With revPBE+D3(BJ), we obtain for Sr2SeSO6 [No. 2] (superlattice with 2/2 periodicity) a hole effective mass (harmonic mean over directions) of 2.684 m_e.

With DFT (PBEsol), we obtain for ZrNbCN [P4mm] (4 + 4 superlattice) a ρ of 7.592 g/cm³, a nearest-neighbor distance averaged over all atoms of 2.213 angstrom, an a of 3.190 angstrom, a c lattice constant of 18.07 angstrom, a mean nearest-neighbour (NN) distance of zirconium for a coordination number of 6 of 2.274 angstrom and a mean nearest-neighbour (NN) distance of niobium for a coordination number of 6 of 2.240 angstrom.